{"compound": "Y2ScAlN4", "space_group": "C2/m", "system": "Ti replacing Y (TiY), 1 out of 8", "method": "r2SCAN", "substitution energy E_sub [eV]": -0.1}
{"compound": "Sr2SnO4", "space_group": "Cmce", "system": "In substituting for Sn, 1 in 4", "method": "HSE06", "substitution energy E_sub [eV]": 3.1}
{"compound": "HfW2TiSi4", "space_group": "Pm", "system": "Al replacing Si (AlSi) (site 1 of 4), 1 out of 16", "method": "HSE06", "substitution energy E_sub [eV]": 0.7}
{"compound": "Ta4GaTe4Se4", "space_group": "F-43m", "system": "Al replacing Ga (AlGa), 1 out of 4", "method": "BEEF-vdW", "remark": "doubtful: it includes the strain energy of another functional's geometry", "substitution energy E_sub [eV]": -0.2}
{"compound": "Pd14ZnAs", "space_group": "Amm2", "system": "Ag substituting for Pd (site 1 of 7), 1 in 28", "method": "r2SCAN", "substitution energy E_sub [eV]": -0.2}
{"compound": "MgIrZn2", "space_group": "I4/mmm", "system": "Ru substituting for Ir, 1 in 9", "method": "PET-OMat-S (machine-learned potential)", "substitution energy E_sub [eV]": 0.9}
{"compound": "CsRbCd2P2", "space_group": "P-3m1", "system": "C replacing P (CP), 1 out of 8", "method": "LDA", "remark": "doubtful: it includes the strain energy of another functional's geometry", "substitution energy E_sub [eV]": 4.7}
{"compound": "BaPt2Zn2", "space_group": "I4/mmm", "system": "Sr replacing Ba (SrBa), 1 out of 5", "method": "r2SCAN", "substitution energy E_sub [eV]": -0.2}
{"compound": "Al2MnWO8", "space_group": "Cmmm", "system": "Ga substituting for Al, 1 in 4", "method": "r2SCAN+rVV10", "substitution energy E_sub [eV]": 3.1}
{"compound": "Cs2LiTlCl6", "space_group": "Fm-3m", "system": "Na substituting for Li, 1 in 4", "method": "MACE-MPA-0 (machine-learned potential)", "substitution energy E_sub [eV]": -0.1}
{"compound": "Ta3WIr4", "space_group": "Pmmm", "system": "Au replacing Ir (AuIr) (next to 4 Ir, 6 Ta and 2 W), 1 out of 16", "method": "r2SCAN+SOC", "remark": "doubtful: it includes the strain energy of another functional's geometry", "substitution energy E_sub [eV]": 1.1}
{"compound": "InGa3PSb3", "space_group": "R3m", "system": "Ge replacing Ga (GeGa), 1 out of 12", "method": "PET-OMat-S (machine-learned potential)", "substitution energy E_sub [eV]": 0.8}
{"compound": "Cu3Zn", "space_group": "I4/mmm", "system": "Ni replacing Cu (NiCu) (site 2 of 2), 1 out of 24", "method": "PBEsol", "substitution energy E_sub [eV]": -0.1}
{"compound": "Pt2Si", "space_group": "P31m", "system": "Co substituting for Pt (4-fold site), 1 in 18", "method": "r2SCAN", "substitution energy E_sub [eV]": 0.7}
{"compound": "CaAgTaS4", "space_group": "Cmcm", "system": "Na replacing Ca (NaCa), 1 out of 4", "method": "PBEsol", "substitution energy E_sub [eV]": 3.0}
{"compound": "Sr4YSe5", "space_group": "I4/m", "system": "Te replacing Se (TeSe) (next to 4 Sr and 2 Y), 1 out of 15", "method": "r2SCAN", "substitution energy E_sub [eV]": 0.9}
{"compound": "NaCl-type SnSe", "system": "Nb replacing Sn (NbSn), 1 out of 16", "method": "MACE-MPA-0 (machine-learned potential)", "substitution energy E_sub [eV]": 0.5}
{"compound": "Nb4InC2P", "space_group": "P-6m2", "system": "S replacing P (SP), 1 out of 4", "method": "HSE06", "substitution energy E_sub [eV]": 0.0}
{"compound": "Ba3Ga2Al3", "space_group": "P6_3/mmc", "system": "Cu replacing Ga (CuGa), 1 out of 8", "method": "TM", "remark": "doubtful: it includes the strain energy of another functional's geometry", "substitution energy E_sub [eV]": 1.1}
{"compound": "Mg2Ir5B2As", "space_group": "P4/mbm", "system": "Ga replacing B (GaB), 1 out of 12", "method": "optB88-vdW", "remark": "doubtful: it includes the strain energy of another functional's geometry", "substitution energy E_sub [eV]": 1.3}
{"compound": "Fe2Al3Si", "space_group": "Fd-3m", "system": "Co substituting for Si, 1 in 4", "method": "r2SCAN+rVV10", "remark": "doubtful", "substitution energy E_sub [eV]": 1.1}
{"compound": "Pt2SSe2Te", "space_group": "Cm", "system": "P replacing S (PS) (site 1 of 2), 1 out of 6", "method": "PET-MAD-S 1.6 (machine-learned potential)", "remark": "doubtful: it includes the strain energy of another functional's geometry", "substitution energy E_sub [eV]": 0.5}
{"compound": "TaRh6Pt5", "space_group": "Cmmm", "system": "Ag substituting for Pt (site 2 of 3), 1 in 15", "method": "r2SCAN+SOC", "remark": "doubtful: it includes the strain energy of another functional's geometry", "substitution energy E_sub [eV]": 1.3}
{"compound": "Sc2VRh5B2", "space_group": "P4/mbm", "system": "Nb replacing vanadium (Nb_V), 1 out of 4", "method": "r2SCAN", "substitution energy E_sub [eV]": 0.0}